{"compound": "Ni2PtCo3", "system": "film with its surfaces parallel to the (001) planes, about 10 Å thick, with Ru for the outermost Co", "method": "rev-vdW-DF2", "spin polarisation near the Fermi level [%]": -23.43, "largest spin moment on one atom [μB]": 1.696}
{"compound": "W4Ta2Ti", "space_group": "C2/m, no. 12", "method": "GGA-PBEsol", "volume [Å³/atom]": 16.2}
{"compound": "PtTeSe4", "space_group": "P-1, no. 2", "method": "optB88-vdW", "remark": "doubtful: it includes the strain energy of another functional's geometry", "formation energy [eV/atom]": -0.12}
{"compound": "(10-10)-oriented Al2PtSr surface", "space_group": "R-3m, no. 166", "system": "9.9 Å film", "method": "SOGGA", "density of states within about 0.2 eV of the Fermi level [states/eV per atom]": 0.568}
{"compound": "ZrMg2O4", "space_group": "C2/m, no. 12", "system": "neutral O vacancy (next to 2 Mg and 2 Zr), 42-atom cell", "method": "HSE", "calculated widest gap near the Fermi level [eV]": 2.973, "calculated gap between filled and empty levels [eV]": 2.309}
{"compound": "stannite HgCu2GeTe4", "space_group": "I-42m, no. 121", "method": "HSE12", "calculated band gap [eV]": 0.59}
{"compound": "silver gallium telluride (AgGaTe2)", "space_group": "P-4m2, no. 115", "method": "r²SCAN", "lattice constant a [Å]": 4.332, "lattice constant c [Å]": 6.548}
{"compound": "Pd3PtSb", "space_group": "C2/m, no. 12", "system": "substitutional In impurity at the Pd site (next to 6 Pd, 1 Pt and 5 Sb), 1 in 18", "method": "GGA-PBEsol", "lattice constant a [Å]": 8.740, "lattice constant b [Å]": 4.051, "lattice constant c [Å]": 9.147, "mean distance from the doped site to its 12 nearest neighbours [Å]": 2.943, "change in volume per atom [%]": 1.921}
{"compound": "(100)-oriented Zn3Ag2Au6 surface", "space_group": "C2/m, no. 12", "system": "9.2 Å film", "method": "GGA-PBEsol", "work function [eV]": 4.69}
{"compound": "(001)-oriented lacunar spinel V4GeSe8 surface", "system": "5.0 Å film", "method": "HISS", "largest spin moment on one atom [μB]": 2.013}
{"compound": "ilmenite-type cadmium metastannate", "method": "GGA-PBEsol", "elastic constant C44 [GPa]": 31.44, "Poisson's ratio (Hill average)": 0.358, "longitudinal speed of sound in a polycrystal [km/s]": 5.377, "transverse speed of sound in a polycrystal [km/s]": 2.530, "elastic Debye temperature [K]": 360.0, "measured": "CdSnO3 (perovskite structure, Pnma): longitudinal speed of sound = 6.33 km/s (polycrystal), transverse speed of sound = 3.38 km/s (polycrystal)"}
{"compound": "(100)-oriented zircon-type gadolinium vanadate surface", "system": "3.6 Å film", "method": "GGA-PBEsol", "magnetic moment [μB/atom]": 1.17}